Simulation summary

Task: estimate the LAK on r2SCAN geometries result for InAlP2 (P-4m2) with Si on 3.12% of the P sites (6.8×10²⁰ cm⁻³) (ordered alloy, periodic array of neutral dopants, at the undoped r2SCAN lattice, no spin-orbit coupling) (remark: not checked against measurements).
Answer: undoped-host energy of the Γ–Z conduction valley 0.21 of the way from Γ toward Z, measured from the CBM 0.137 eV, variation with doping of Ec − E_CBM for the valley at 0.21 of the way from Γ to Z -0.001 eV, R-valley energy referenced to the CBM in the undoped host 0.323 eV and shift on doping of the R conduction valley relative to the conduction band minimum 0.000 eV

Q: What does r²SCAN give for InAlP2 (space group P-4m2) in which C replaces 6.25% of the In atoms (6.8×10²⁰ cm⁻³) (ordered alloy, periodic array of neutral dopants, at the undoped r2SCAN lattice, site symmetry m, no spin-orbit coupling) (remark: not checked against measurements; another form is close in energy, and other methods may prefer it)?
A: The undoped-host energy of the Γ–Z conduction valley 0.21 of the way from Γ toward Z, measured from the CBM is 0.134 eV, the R-valley energy referenced to the CBM in the undoped host is 0.267 eV and the shift on doping of the R conduction valley relative to the conduction band minimum is -0.321 eV.